IrTe2Br [Pmma]
functional: r2SCAN+rVV10
formation energy per atom: -0.3 eV/atom

tetragonal Cr3CoH5 [I4/mcm], NSP calculation
functional: DFT (r2SCAN)
formation energy per atom: 0.4 eV/atom

rhombohedral FeB2O4 [R-3]
functional: r2SCAN+U
formation energy per atom: -2.3 eV/atom

Sr2InTaO6 [C2/m]
functional: DFT (r2SCAN)
formation energy per atom: -3.0 eV/atom

tetragonal KMnSb [P4/nmm]
functional: r2SCAN+rVV10
formation energy per atom: -0.5 eV/atom

tetragonal Li4PdCdGe2 [P-4m2]
functional: DFT (r2SCAN)
formation energy per atom: -0.4 eV/atom

tetragonal Ba2AgUO6 [I4/m]
functional: DFT (r2SCAN)
formation energy per atom: -2.7 eV/atom

orthorhombic CaAc2S4 [Pbam]
functional: DFT (r2SCAN)
formation energy per atom: -2.4 eV/atom

orthorhombic RbCuSb2Se3S [Cmcm]
functional: r2SCAN+rVV10
formation energy per atom: -0.5 eV/atom

Sr3Al2P4 [C2/c]
functional: r2SCAN+rVV10
formation energy per atom: -1.2 eV/atom

orthorhombic H2S [Pbcm]
functional: r2SCAN+D4
formation energy per atom: -0.2 eV/atom

tetragonal Li2Mn5Ga3Al2 [P4/mmm]
functional: DFT (r2SCAN)
formation energy per atom: -0.2 eV/atom

cubic Na2Hg2S3 [I213]
functional: r2SCAN+rVV10
formation energy per atom: -0.6 eV/atom

hexagonal EuNb2B6 [P6/mmm]
functional: DFT (r2SCAN)
formation energy per atom: -0.7 eV/atom

GdPd2Au2 [C2/m]
functional: DFT (r2SCAN)
formation energy per atom: -0.6 eV/atom

AgCuSiS3 [P21]
functional: r2SCANh
formation energy per atom: -0.5 eV/atom